{"compound": "TiN(100) (clean surface)", "system": "surface Ti atom (bonded to 5 N, and to S of the adsorbate; 0.1 Å below the adsorbate-free surface's top heavy atom) beside intact adsorbed BuSH, surface coverage 0.86 nm⁻²", "method": "r²SCAN+rVV10", "shortest Ti–N bond length [Å]": 2.07, "longest Ti-N bond distance [Å]": 2.13, "surface–adsorbate Ti–S bond length [Å]": 2.69}
{"compound": "α-cristobalite SiO2(101) with 4.9 single silanols per nm²", "system": "reaction O-H* + NbCl5 → O-NbCl4* + HCl (first ligand exchange), 1.63 nm² cell", "method": "HSE06-D3(BJ)//r²SCAN+rVV10 with a CCSD(T) cluster correction", "remark": "r2SCAN+rVV10 missed its lab check on barriers", "energy barrier relative to the adsorbed reactants [eV]": 0.58, "transition-state energy relative to the separated reactants [eV]": -0.58, "reverse barrier (from an intermediate) [eV]": 0.52, "effective barrier with desorption included (largest climb from any state to a later one along the reaction path) [eV]": 0.58}
{"compound": "a-InGaZnO4 (cooling rate 270 K/ps)", "system": "O atom (bonded to 1 In and 3 Zn; 3.49 Å from the defect) at an O vacancy holding one H (charge +1; as H on metal; the missing O was bonded to 2 In, 1 Ga and 1 Zn; nearest metals In at 2.0 Å, Zn at 2.2 Å, In at 2.8 Å, Ga at 3.3 Å and Ga at 3.5 Å)", "method": "r2SCAN", "remark": "such values missed their lab check; a learned potential made the glass; includes a lasting rearrangement of the glass; the sign means little, as η is near 1", "oxygen-17 quadrupolar coupling C_Q [MHz]": -2.43, "EFG asymmetry parameter η": 0.99}
{"compound": "charge-compensated Y-doped tetragonal Hf0.5Zr0.5O2 (P42/nmc) with Y on 12.5% of cation sites and vacancies on 3.12% of O sites", "system": "polar-phase (111) in-plane lattice, ε_∥ = -2%, this phase in its lowest-energy epitaxial orientation, single quasirandom Hf14Zr14Y4O62 supercell", "method": "r2SCAN", "remark": "the same calculation in r2SCAN+rVV10 missed its lab check; the tetragonal cell is distorted, and is tetragonal only on average; linear only in small fields; functionals disagree widely", "mean static k value at fixed strain": 88.0, "static relative permittivity perpendicular to the film plane, strain held fixed, 4-fold axis inclined about 55° to the normal": 204.5, "lowest principal clamped static permittivity ε^S": 23.4, "second-largest principal static permittivity at constant strain": 31.9, "largest principal static ε_r at constant strain": 208.8}
{"compound": "cleavage of the ZrBr3–Br bond in gas-phase ZrBr4", "method": "r²SCAN-D4//ωB97X-D3(BJ)", "remark": "not checked against measurements", "bond dissociation energy D_0 [eV]": 4.28}
{"compound": "elementary step CH3C(C)OH* + O* → CH3C(C)O* + OH* on Ru(0001)", "method": "harmonic transition-state theory on RPBE//rev-vdW-DF2", "remark": "no saddle was found on the path", "common logarithm of the rate constant of the forward reaction in s⁻¹ per site, at 200 °C and unit coverages": 6.4, "common logarithm of the rate constant of the forward reaction in s⁻¹ per site, at 300 °C and unit coverages": 7.7, "common logarithm of the rate constant of the forward reaction in s⁻¹ per site, at 400 °C and unit coverages": 8.6}
{"compound": "clean β-Ga2O3(010)", "system": "reaction GaCl3* + TMEDA(g) → GaCl3(TMEDA)* (TMEDA = tetramethylethylenediamine) at a top Ga atom (originally bonded to 3 O), periodic surface cell, 1.37 nm² in area", "method": "HSE06-D3(BJ)//r²SCAN+rVV10", "remark": "not checked against measurements; a state may be metastable; the surface is metastable, as it has a lower form", "reaction energy of the ligand uptake step [eV]": -0.82}
{"compound": "polar orthorhombic (Pca21) ZrO2 with Ba on 3.12% of the cation sites and compensating vacancies on 1.56% of the O sites", "system": "(001) film at +2% biaxial strain, one quasi-random Zr31BaO63 cell, uniform polarization reversal with oxygen crossing the cation planes, through Pbcm", "method": "HSE06 on r²SCAN+rVV10 geometries", "remark": "not checked against measurements", "ferroelectric switching energy barrier [meV per formula unit]": 174.2}
{"compound": "aqueous reaction Ge(OH)3-OH + H3PO4 (Ge-O bond cleavage)", "system": "3 extra explicit H2O, [etchant] = 1 M, associative pathway", "method": "ωB97M-V/SMD//B3LYP-D4", "remark": "this method missed its lab check", "ΔG of the reactant complex vs. separated reactants (25 °C) [kJ mol⁻¹]": 15.3, "G(TS1) − G(separated reactants) for Ge–O bond formation with H transfer at 25 °C [kJ mol⁻¹]": 38.7, "Gibbs free energy of the first intermediate (adduct) relative to the separated reactants at 25 °C [kJ mol⁻¹]": 28.5, "Gibbs energy ΔG of the 2nd intermediate (addition complex) relative to the infinitely separated reactants at 25 °C [kJ mol⁻¹]": 26.4, "G_rel(TS2) at 25 °C (Ge–O bond rupture, isolated reactants = 0) [kJ mol⁻¹]": 27.6, "ΔG of the product complex vs. separated reactants (25 °C) [kJ mol⁻¹]": 12.7}
{"compound": "single interstitial Mn atom in a-SiO2", "system": "in the +3 charge state, mean over the most stable site of each cell", "method": "r2SCAN", "remark": "a learned potential made the glass", "Mn Bader charge [e]": 1.81, "net spin moment [μB]": 4}
{"compound": "diamond cubic Si", "space_group": "Fd-3m", "system": "interstitial H next to interstitial N, in its lowest form at each charge", "method": "r2SCAN", "defect relaxation volume for q = 0 [Å^3]": 14.0, "lower bound over defect orientations of the formation energy change per unit tensile biaxial strain in the (001) plane, defect charge 0 [meV/%]": -110, "biaxial strain coefficient of the defect formation energy ((001) plane, tensile positive), highest value over all orientations, charge state 0 [meV/%]": -105, "strain derivative of the defect formation energy for uniaxial stress along [110] (tensile strain positive), charge state 0, minimum over defect orientations [meV/%]": -114, "strain derivative of the defect formation energy for uniaxial stress along [110] (tensile strain positive), charge state 0, maximum over defect orientations [meV/%]": 11}
{"compound": "gas-phase dissociative ionization e⁻ + iPrCp → C5H4 (SMILES [C]1C=CC=C1) + iPr⁺ + 2 e⁻", "system": "parent molecule: isopropylcyclopentadienyl radical", "method": "r²SCAN-D4//ωB97X-D3(BJ)", "remark": "not checked against measurements", "0 K thermochemical limit for the reaction [eV]": 11.41}